Computed values

## Hf$_3$CN$_2$ (space group C2/m, no. 12)
DFT-r2SCAN results
lattice constant a: 5.584 Å
lattice constant b: 9.701 Å
lattice constant c: 3.230 Å

## intermetallic CoNiIn$_2$ (space group P4/mmm, no. 123)
DFT-PBEsol results
lattice constant a: 3.111 Å
lattice constant c: 6.107 Å
density: 9.757 g/cm³
mean distance to the nearest neighbour: 2.675 Å
mean distance from In to its 8 nearest neighbours: 2.678 Å